Computed values

Q: What does PBEsol give for a (101̄0)-oriented surface of Al₃RhIr₂Hf₃ in P6̄2m, no. 189 (12.4 Å film)?
A: The surface energy is 2.41 J/m2.

Q: What does TM give for a (101)-oriented surface of sellaite (magnesium difluoride) (12.8 Å film) (remark: doubtful: it includes the strain energy of another functional's geometry)?
A: The surface energy is 0.97 J/m2.

Task: estimate the r²SCAN result for a (101̄0)-oriented surface of InPdGd in P6̄2m, no. 189 (6.6 Å film).
Answer: surface energy 1.32 J/m2

Q: What does PBEsol+D3 give for a (010)-oriented surface of SnCa₂Se₄ in Pbam, no. 55 (5.8 Å film) (remark: doubtful: it includes the strain energy of another functional's geometry)?
A: The surface energy is 0.85 J/m2.

Task: estimate the HISS result for a (100)-oriented surface of AlZnZr₂ in I4/mmm, no. 139 (10.7 Å film) (remark: doubtful: it includes the strain energy of another functional's geometry).
Answer: surface energy 1.76 J/m2

Q: What does r2SCAN+SOC give for a (100)-oriented surface of ScSrAs in I4/mmm, no. 139 (4.4 Å film) (remark: doubtful: it includes the strain energy of another functional's geometry)?
A: The surface energy is 0.81 J/m2.

Task: estimate the HISS result for a (100)-oriented surface of Ga₂Co₂Sr in P4/nmm, no. 129 (4.2 Å film) (remark: doubtful: it includes the strain energy of another functional's geometry).
Answer: surface energy -0.12 J/m2

Task: estimate the PET-OMat-S (machine-learned potential) result for a (111)-oriented surface of Cu3Au-type Ni₃Pt (4.2 Å film).
Answer: surface energy 1.81 J/m2

Task: estimate the LDA result for a (111)-oriented surface of L12 Rh₃Ti (8.8 Å film) (remark: doubtful: it includes the strain energy of another functional's geometry).
Answer: surface energy 2.59 J/m2

Task: estimate the r²SCAN result for a (110)-oriented surface of Zn₂Rh₄Sr₃ in C2/m, no. 12 (8.0 Å film).
Answer: surface energy 1.05 J/m2

Q: What does LDA give for a (100)-oriented surface of CoRuTi₂Si₂ in Pmn2₁, no. 31 (7.6 Å film) (remark: doubtful: it includes the strain energy of another functional's geometry)?
A: The surface energy is 2.77 J/m2.

Task: estimate the r²SCAN result for a (001)-oriented surface of Pt₄Ti in Imma, no. 74 (14.0 Å film).
Answer: surface energy 1.94 J/m2

Task: estimate the r²SCAN result for a (110)-oriented surface of PtRh in I4₁/amd, no. 141 (6.8 Å film).
Answer: surface energy 2.30 J/m2

Task: estimate the rev-vdW-DF2 result for the (100) surface of La3PtTe2 in I4/mmm (4.5 Å film) (remark: doubtful: it includes the strain energy of another functional's geometry).
Answer: surface energy 0.87 J/m2

Q: What does optB88-vdW give for a (010)-oriented surface of IrY₂Si in Amm2, no. 38 (8.3 Å film) (remark: doubtful: it includes the strain energy of another functional's geometry)?
A: The surface energy is 1.59 J/m2.

Q: What does r²SCAN give for a (100)-oriented surface of In₂Ir₂Sr in I4/mmm, no. 139 (4.5 Å film)?
A: The surface energy is 1.05 J/m2.

Task: estimate the PBEsol result for the (100) surface of Sr5Se4Te in I4/m (14.9 Å film).
Answer: surface energy 0.54 J/m2

Q: What does HSE06 give for the (110) surface of HfS in I41md (17.9 Å film) (remark: doubtful: it includes the strain energy of another functional's geometry)?
A: The surface energy is 1.78 J/m2.

Q: What does SOGGA give for a (101̄0)-oriented surface of NbZr₂CN₂ in P3̄m1, no. 164 (11.1 Å film) (remark: doubtful: it includes the strain energy of another functional's geometry)?
A: The surface energy is 2.70 J/m2.

Task: estimate the r²SCAN result for a (110)-oriented surface of Fe₂V₃ in P4/mmm, no. 123 (6.1 Å film) (remark: doubtful: it includes the strain energy of another functional's geometry).
Answer: surface energy 2.61 J/m2

Q: What does HSE06 give for a (100)-oriented surface of AuLiS₂ in C2/m, no. 12 (6.7 Å film)?
A: The surface energy is 0.14 J/m2.

Q: What does LDA give for the (100) surface of SnTe3 in P4/nmm (8.8 Å film)?
A: The surface energy is 0.38 J/m2.

Task: estimate the HISS result for a (100)-oriented surface of TiWHf₂O₈ in Cmm2, no. 35 (10.0 Å film) (remark: doubtful: it includes the strain energy of another functional's geometry).
Answer: surface energy 1.11 J/m2

Task: estimate the r2SCAN+SOC result for a (101̄0)-oriented surface of Cu₄Hf₃Si₂ in P6̄2m, no. 189 (16.2 Å film) (remark: doubtful: it includes the strain energy of another functional's geometry).
Answer: surface energy 2.38 J/m2